With r2SCAN, we obtain for Zn<sub>4</sub>BiKO<sub>7</sub> (P6<sub>3</sub>mc, no. 186) a mean Bader basin volume (K) of 19.1 Å³, a mean Bader basin volume (Bi) of 12.9 Å³, a mean Bader basin volume (Zn) of 10.4 Å³ and a mean Bader basin volume (O) of 14.0 Å³.

Calculations on ordered Cs<sub>0.5</sub>Rb<sub>1.5</sub>AgBi (Pm, no. 6) with r2SCAN+rVV10 yield a mean Bader basin volume (Cs) of 41.3 Å³, a mean Bader basin volume (Rb) of 32.3 Å³, a mean Bader basin volume (Ag) of 35.3 Å³ and a mean Bader basin volume (Bi) of 53.7 Å³.

With r2SCAN+rVV10, we obtain for Y4SbAs2 (Cmcm) a mean Bader basin volume (Y) of 18.7 Å³, a mean Bader basin volume (Sb) of 45.1 Å³ and a mean Bader basin volume (As) of 34.7 Å³.

Calculations on Zr3Ni4As4 (Pm) with r2SCAN yield a mean Bader basin volume (Zr) of 13.7 Å³, a mean Bader basin volume (Ni) of 13.2 Å³ and a mean Bader basin volume (As) of 20.9 Å³.

With r2SCAN+rVV10, we obtain for Ta<sub>4</sub>AuCo<sub>2</sub>Se<sub>12</sub> (C2/m, no. 12) a mean Bader basin volume (Co) of 11.2 Å³, a mean Bader basin volume (Au) of 21.4 Å³, a mean Bader basin volume (Ta) of 13.1 Å³ and a mean Bader basin volume (Se) of 26.0 Å³.

With r2SCAN+rVV10, we obtain for CdTmCsTe<sub>3</sub> (Cmcm, no. 63) a mean Bader basin volume (Cs) of 39.2 Å³, a mean Bader basin volume (Tm) of 16.8 Å³, a mean Bader basin volume (Cd) of 21.9 Å³ and a mean Bader basin volume (Te) of 46.6 Å³.

With r2SCAN, we obtain for ZrRb<sub>2</sub>Te<sub>3</sub>O<sub>12</sub> (R-3m, no. 166) a mean Bader basin volume (Rb) of 28.8 Å³, a mean Bader basin volume (Zr) of 9.9 Å³, a mean Bader basin volume (Te) of 8.3 Å³ and a mean Bader basin volume (O) of 15.1 Å³.

With r2SCAN+rVV10, we obtain for SrLa4Te6 (Cmcm) a mean Bader basin volume (Sr) of 21.4 Å³, a mean Bader basin volume (La) of 24.3 Å³ and a mean Bader basin volume (Te) of 46.7 Å³.

Calculations on Ti2Ni2Pt2ZnAl (P-4m2) with r2SCAN yield a mean Bader basin volume (Ti) of 9.2 Å³, a mean Bader basin volume (Ni) of 14.0 Å³, a mean Bader basin volume (Pt) of 23.1 Å³, a mean Bader basin volume (Zn) of 11.6 Å³ and a mean Bader basin volume (Al) of 6.1 Å³.

Calculations on InCo<sub>2</sub>Br<sub>8</sub> (C2/m, no. 12) with r2SCAN+U+rVV10 yield a mean Bader basin volume (Co) of 13.5 Å³, a mean Bader basin volume (In) of 15.4 Å³ and a mean Bader basin volume (Br) of 35.2 Å³.

With r2SCAN+U, we obtain for MoK<sub>3</sub>F<sub>8</sub> (C2/c, no. 15) a mean Bader basin volume (K) of 19.5 Å³, a mean Bader basin volume (Mo) of 8.7 Å³ and a mean Bader basin volume (F) of 14.5 Å³.

With r2SCAN, we obtain for PdYSi<sub>3</sub> (I4mm, no. 107) a mean Bader basin volume (Y) of 15.5 Å³, a mean Bader basin volume (Pd) of 21.3 Å³ and a mean Bader basin volume (Si) of 16.5 Å³.

Calculations on In<sub>4</sub>Au<sub>7</sub>Pd (P-1, no. 2) with r2SCAN yield a mean Bader basin volume (Pd) of 16.6 Å³, a mean Bader basin volume (Au) of 21.9 Å³ and a mean Bader basin volume (In) of 17.5 Å³.

With r2SCAN, we obtain for Pt<sub>5</sub>PdCr<sub>2</sub> (Pbam, no. 55) a mean Bader basin volume (Cr) of 9.7 Å³, a mean Bader basin volume (Pd) of 14.8 Å³ and a mean Bader basin volume (Pt) of 17.0 Å³.

With r2SCAN+rVV10, we obtain for C<sub>20</sub>H<sub>40</sub>CoN<sub>4</sub>O<sub>12</sub> (P-1, no. 2) a mean Bader basin volume (N) of 11.6 Å³, a mean Bader basin volume (H) of 5.4 Å³, a mean Bader basin volume (Co) of 9.1 Å³, a mean Bader basin volume (C) of 8.8 Å³ and a mean Bader basin volume (O) of 17.1 Å³.

Calculations on AuZnCsS<sub>2</sub> (Cmme, no. 67) with r2SCAN+rVV10 yield a mean Bader basin volume (Cs) of 35.8 Å³, a mean Bader basin volume (Zn) of 12.7 Å³, a mean Bader basin volume (Au) of 24.9 Å³ and a mean Bader basin volume (S) of 27.3 Å³.